Calculations on a Zn atom (bonded to 4 O; 3.24 Å from the defect) at an O vacancy holding two H (charge 0; as two H on metals; the missing O was bonded to 2 In, 1 Ga and 1 Zn; nearest metals In at 2.0 Å, Ga at 2.3 Å, In at 2.5 Å, Zn at 2.5 Å and Zn at 3.4 Å) in amorphous InGaZnO4 of low density (4.75 g/cm³) with DFT (r2SCAN) (remark: not checked against measurements; a learned potential made the glass; with the core hole its sign may differ) yield an initial-state Zn 1s binding-energy shift (relative to its element's mean in the defect-free film) of 0.40 eV and an initial-state Zn 1s binding-energy shift (relative to the same atom without the defect) of 0.03 eV.